Calculated properties

- Cs2 F4 Ni1 (I4/mmm): DFT (LDA) largest local spin magnetic moment μ_spin 1.544 μ_B
- Nb1 Pt1 Se2 Te2 (P-3m1): r2SCAN+rVV10 D(E) averaged from about 0.2 eV below to about 0.2 eV above EF 0.395 states/eV per atom
- Al2 C2 Nb1 Zr3 (P-3m1), P-3m1 atomic arrangement with 0% mixed pairs: PBEsol+DMFT largest screened d-shell local moment in the paramagnetic phase 0.073 μ_B, largest unscreened (instantaneous) d-shell local moment 1.703 μ_B, QP mass enhancement 1.022
- Br1 La1 O2 Pb1 (I4mm): SevenNet-l3i5+D3(BJ) (machine-learned potential) (remark: without LO-TO splitting) highest-frequency Γ mode without LO–TO splitting 416 cm-1
- Ag1 In1 Sn1 (C2/m), -2% axial strain in the [001] direction: r2SCAN+SOC D(E) averaged from about 0.2 eV below to about 0.2 eV above EF 0.441 states/eV per atom
- WRu3CoSi5 (P4mm), +2.4% biaxial strain in the (001) plane: DFT-PBEsol atomic volume 13 Å^3/atom
- RuCoNi2 (Imm2), +1.5% uniaxial strain along [001]: DFT (r2SCAN) net magnetization 1.0 μB per atom
- scandium phosphate (ScPO4) (Cmcm): SCAN (remark: doubtful) directional harmonic mean hole mass ⟨1/mh*⟩⁻¹ 1.865 mₑ